DFT results

Q: What does PBEsol give for the band of the Mo-O stretch of O bonded to two Hf and Mo (one mode per cell) at the reacting site after the step MoO2Cl2 → MoO2Cl* + Cl* on bare (-111) surface of monoclinic HfO2 (1.3 nm² cell) (remark: not checked against measurements; the product may have lower forms; rough, from few k-points)?
A: The integrated IR absorption intensity per cell, summed over both in-plane polarisations is 520 km/mol.